Simulation summary

Meep, on r²SCAN+rVV10 gives Ca2LaZn [Cmcm] (gap: HSE06) a mask's difference in best focus between two pitches of 11.7 nm and a contrast of the mask's dense lines of 95.2 %.

r2SCAN predicts that WTi3N4 [Pm-3m] has a bulk modulus of 322 GPa.

r²SCAN+rVV10 predicts that Sc7Si2Te2 [Imm2] has a formation energy of -0.89 eV per atom.

r2SCAN predicts that the (10-10) surface plane of Co4YB [P6/mmm] has a surface energy of 2.12 J/m².